Simulation summary

Task: estimate the a mean-field microkinetic model on rev-vdW-DF2 (worse than guessing on published processes) result for thermal ALD of molybdenum films on Mo(110) from MoO$_{2}$Cl$_{2}$, with (CH$_{3}$)$_{3}$CNH$_{2}$ as the second reactant (doses: 10 Pa for 2 s then 100 Pa for 10 s, with 5 s purges) (remark: this model missed its lab check; saturation is unsure, as dense layers rebuild the surface; no growth of Mo, with solid MoO2 favoured; that may be false, as this functional puts deposition too far uphill).
Answer: net GPC (Mo, 300 °C) 0.00 atoms/nm² and net GPC (Mo, 400 °C) 0.00 atoms/nm²